First-principles data

At the r²SCAN level, W₂₃ReN₄₈ (C222) shows a mass density of 5.66 g/cm3, a signed distance to the hull of all other phases (positive above) of 176 meV/atom, a cohesive energy of 6.12 eV atom⁻¹ and a N(EF) of 0.09 per eV per atom.

According to r²SCAN, Sr₁₅MgSc₃₂O₆₄ (Fmm2) has a mass density of 4.51 g/cm3, a signed distance to the hull of all other phases (positive above) of 42 meV/atom and a cohesive energy of 6.63 eV atom⁻¹.